Calculated properties

- the aqueous cleavage of the Si-O bond of Si(OH)F2-OSi(OH)3 (a cluster model of SiO2) by water, 3 further explicit waters, in pure water, associative path: ωB97M-V/SMD//B3LYP-D4 (remark: this method missed its lab check; the change with temperature is unreliable) ΔG‡ at 80 °C (maximum rise in G from the reactants or any prior minimum) 46.8 kJ mol⁻¹, log10 of the per-bond transition state theory rate in s⁻¹ at 80 °C in pure H2O 5.9, ΔG‡ at 160 °C (maximum rise in G from the reactants or any prior minimum) 63.5 kJ mol⁻¹, log10 of the per-bond transition state theory rate in s⁻¹ at 160 °C in pure H2O 5.3
- clean (111) surface of copper, reaction Hf(NMe2)4 → Hf(NMe2)3* + NMe2* (Hf(NMe2)4 = tetrakis(dimethylamido)hafnium) at a full inhibitor layer of pivalic acid (bound by tBuCOOH → C5H9O2* + ½ H2; 3.4 per nm²), A = 1.48 nm² per cell: r2SCAN+rVV10 (remark: not checked against measurements; a higher saddle may lie on the way; an unconfirmed saddle; the inhibitors move aside, over an unknown barrier) transition-state level, with the zero of energy at the separated reactants 1.74 eV, activation energy from the adsorbed state 2.36 eV
- MoOBr2 adsorbed on Mo/Si-terminated tetragonal MoSi2(110): rev-vdW-DF2 (remark: this method missed its lab check) binding energy to the surface (negative if bound) -4.86 eV, ΔE$_f$ [Mo(s), HBr(g), H$_2$O(g), H$_2$(g) reference] -3.94 eV
- glassy InGaZnO$_4$, O vacancy (charge +1; the missing O was bonded to 2 In and 2 Zn; nearest metals Zn at 1.9 Å, In at 2.1 Å, In at 2.4 Å, Ga at 3.0 Å and Zn at 3.4 Å): LAK on r2SCAN geometries (remark: not checked against measurements; a learned potential made the glass; it may ionize in a larger cell; this form is never the stable one in HSE06) standard deviation of the full EPR spectrum due to In, Ga and H hyperfine splittings 185.7 mT, standard deviation of the complete electron paramagnetic resonance line shape from hyperfine coupling to all indium, gallium and hydrogen nuclei but the single largest contributor 17.6 mT, spin participation ratio (as a fraction of a cell of about 170 atoms) 0.060
- WO(O$_2$)$_3$²⁻ ion in water solution, roughly pentagonal bipyramidal, singlet, ligand bound by 6 O; ligand, in any protonation state: peroxide: ωB97M-V/SMD//B3LYP-D4 with 12 explicit outer waters combined IAO charge of all outer-sphere H2O molecules -0.50 e
- a-Si$_3$N$_4$ with an areal density of 4.3 per nm² for NH$_2$ and 4.3 per nm² for NH, reaction Ru(tmm)(CO)3 → Ru(tmm)(CO)2* + CO (Ru(tmm)(CO)3 = tricarbonyl(trimethylenemethane)ruthenium), A = 1.16 nm² per cell: r2SCAN+rVV10 (remark: not checked against measurements; its edge-sharing tetrahedra may be unusually reactive; one patch of a glass that a learned potential made; the slab has a lower form) reaction energy with the products still adsorbed, referenced to the separated reactants 0.17 eV, E(separated products) − E(separated reactants) 0.40 eV, by-product desorption energy 0.23 eV
- InP (indium(III) phosphide) (P6$_3$mc), four-layer cubic inclusion on (0001), two-interface total: PBEsol on r2SCAN geometries (remark: not checked against measurements) planar fault energy -42.4 mJ/m²
- amorphous In-Ga-O with In:Ga = 1:1, In atom (neighbours O at 2.09, 2.14, 2.14, 2.18 and 2.24 Å; nearest metal In at 3.05 Å; 2.13 Å from the defect) at an O vacancy (charge +2; the missing O was bonded to 2 In and 1 Ga; nearest metals In at 2.1 Å, Ga at 2.5 Å, In at 2.6 Å, In at 3.2 Å and In at 3.3 Å): HSE06 ΔSCF on r2SCAN geometries (remark: not checked against measurements; a learned potential made the glass; includes a lasting rearrangement of the glass; without the cell's charged background, about 0.2 eV higher per unit of positive charge) In 3d XPS binding energy shift vs. the mean over In atoms in the defect-free film 0.50 eV
- bare Cu(111) versus amorphous SiO2 with 4.1 OH per nm², initial uptake of (cyclopentadienyl)tris(dimethylamido)hafnium after the inhibitor butyl(dimethylamino)dimethylsilane (100 Pa; a layer with a one-molecule gap in each cell wherever it stays), precursor at 10 Pa: transition-state theory on r2SCAN+rVV10 (no better than guessing on published processes) (remark: this method missed its lab check on sticking probabilities; first steps on ideal surfaces, not a film's selectivity; one patch of a glass that a learned potential made; the slab has a lower form; this approach missed its lab check on selectivity; uptake on Cu(111) is rough; uptake on SiO2 may be too high) orders of magnitude by which uptake on Cu(111) is faster than on SiO$_2$ at 150 °C 0.0, orders of magnitude by which uptake on Cu(111) is faster than on SiO$_2$ at 250 °C -0.1, orders of magnitude by which uptake on Cu(111) is faster than on SiO$_2$ at 350 °C -0.1
- the gas-phase dissociation Si(allyl)Cl3⁺ → Si(allyl)Cl2 + Cl⁺: ωB97M-V//ωB97X-D3(BJ) (remark: not checked against measurements) energy change on dissociation at 0 K 8.67 eV
- 3C-carborundum, Cr on the C site (Cr$_\text{C}$), q = +1, spin moment 3 μB, Cr relaxed off-site into an interstitial-vacancy-like configuration, defect density 1e20 cm⁻³, without phonon-carrier scattering: r2SCAN + T-matrix and Boltzmann transport (remark: this method missed its lab check on dopants that give free carriers; the defect's scattering is probably a little low; leaves out scattering by the defect's spin or reorientation; may not be converged in the phonon mesh) reduction in lattice thermal conductivity at room temperature 64 %, defect-induced thermal resistivity at room temperature 3.5 m K/kW
- the gas-phase dissociative ionization e⁻ + HNEt2 → NEt2 + H⁺ + 2 e⁻, parent molecule: diethylamine: CCSD(T)//ωB97X-D3(BJ) thermochemical threshold E$_{th}$(0 K) 17.57 eV
- gaseous B(vinyl)2⁺, singlet, cation of: divinylboron: ωB97X-D3(BJ) B Hirshfeld charge 0.44 e, Hirshfeld charge on each vinyl ligand 0.28 e
- atomic Cl adsorbed on Hf/N-terminated HfN(100): RPBE//rev-vdW-DF2 (remark: the same calculation in rev-vdW-DF2 missed its lab check on binding energies; the program warned about an electronic state) ΔG$_{ads}$ (harmonic approximation, 200 °C, 10 Pa) -3.50 eV, ΔG$_{ads}$ (harmonic approximation, 300 °C, 10 Pa) -3.30 eV, ΔG$_{ads}$ (harmonic approximation, 400 °C, 10 Pa) -3.11 eV
- a shorted capacitor of tetragonal (P4mm) PbTiO3 (001) between RuO2-ended SrRuO3(001) electrodes, 21 cation planes thick, ending in PbO, cubic perovskite SrRuO3 strained to fit the film, abrupt single-domain model: HSE06 band edges on the r2SCAN+rVV10 line-up (remark: this method missed its lab check; carriers spilled into the film in r2SCAN+rVV10, so barriers and fields reflect a pinned band edge, not the interface) Schottky barrier for electrons Φ$_{Bn}$ (P away from the contact) 1.85 eV, electron SBH at the interface on the head side of the polarization vector 0.44 eV, hole SBH at the interface on the tail side of the polarization vector 1.05 eV, hole SBH at the interface on the head side of the polarization vector 2.46 eV
- 6.25 cat% Al-doped t-HfO$_2$ (P42/nmc) with charge-compensating vacancies on 1.56% of the oxygen sites and dopants filling, one after another, neighboring cation layers normal to the polar-phase b axis, relaxed lattice, Hf$_{30}$Al$_2$O$_{63}$ simulation cell: PBEsol (remark: the same calculation in r2SCAN+rVV10 missed its lab check) E − E_Pca2_1 17.8 meV per formula unit